Simulation summary

TaNb2C2 in No. 15 was studied in GGA-PBEsol, where its Θ_D (elastic) equals 539.7 K.

WTaHf2S8 in No. 156 was studied in DFT-LDA, where its mean atomic volume equals 18.8 Å^3/atom.

Within HSE06+D3(BJ), C8H8O2Te2 in No. 2 (at 6 GPa) is found to have a computed band gap E_g of 0.00 eV.

Ga3Zr2 in No. 63 was studied in r²SCAN, where its Θ_D (elastic) equals 404.2 K.

Within BLYP, AlZnTi in No. 194 (+1% uniaxial strain along [1-100]) is found to have a computed band gap E_g of 0.00 eV.

In experiments on NbS2 (2H, P63/mmc), the band gap is 0 eV (a metal, no gap). Within PBEsol+DMFT, niobium disulfide (NbS2) in No. 166 is found to have a computed band gap E_g of 0.00 eV.

SnPbSTe in No. 119 was studied in SG4, where its R at 589 nm equals 63.87 %, its RI at 589 nm equals 4.766, its Im(ñ) at 589 nm equals 4.418, its RI at 193 nm equals 1.224 and its Im(ñ) at 193 nm equals 1.990.

Within GW (G₀W₀@r2SCAN), Sc2Ga2SnO8 in C2/m is found to have a computed band gap E_g of 5.17 eV.

carbon ditelluride (CTe2) in No. 60 (-2.4% biaxial strain in the (001) plane) was studied in HSE06+D3, where its lattice parameter along the a axis equals 6.459 Å, its cell parameter along the b axis equals 8.379 Å, its c equals 8.308 Å, its mass per unit volume equals 3.947 g/cm^3, its average nearest-neighbor distance equals 1.896 Å and its d_min(Te–first shell) equals 1.896 Å.

Within r2SCAN+D3(BJ), B5P2AsSb2 in No. 44 is found to have a direction-averaged hole mass m_h (harmonic mean) of 0.230 m0.

Within GGA-PBEsol, Mo4ZrHfO16 in No. 5 (-0.5% biaxial strain in the (001) plane) is found to have a CBM effective mass of 1.60 m0.

SnZrO3 in Amm2 was studied in r²SCAN, where its direction-averaged hole mass m_h (harmonic mean) equals 0.575 m0.

Within r²SCAN, AlNiRh in No. 156 (remark: doubtful) is found to have a lowest ω_opt(Γ) (< 0 if imaginary) of 74.67 1/cm.

Within PET-MAD-S 1.6+D3(BJ) (machine-learned potential), CdZn5Se4Te2 in P31m (+1.6% biaxial strain in the (0001) plane, other dimensions held) is found to have a strain-induced change in total energy of 5.034 meV/atom and a mean in-plane normal stress in the tension-positive convention of 1.936 GPa.

Cu7Ti in No. 225 was studied in r2SCAN-L (remark: doubtful: it includes the strain energy of another functional's geometry), where its ΔH_f equals 0.09 eV atom⁻¹.

C14H22CuN4 in No. 2 (at 1 GPa) was studied in M06-SX, where its direction-averaged hole mass m_h (harmonic mean) equals 6.442 m0 and its highest spin moment of any atom equals 0.686 μ_B.